| Formula | Symmetry | System | Method | Remark | Result |
|---|---|---|---|---|---|
| AuCu3O2 | R-3m, No. 166 | - | PBE+D3(BJ) | - | hole mass (harmonic mean over directions) 0.797 m_e |
| FePO4 | P6422 | - | DFT (LDA) | not the ground state | net moment 0.83 μB/atom |
| CuGaSSe | Pmm2, No. 25 | - | PET-MAD-S 1.6 (machine-learned potential) | - | bulk modulus 72 GPa |
| ordered Ge0.5Si0.5O2 | P21, No. 4 | (001) plane strained biaxially by -0.75% | B3LYP | - | calculated band gap 6.09 eV |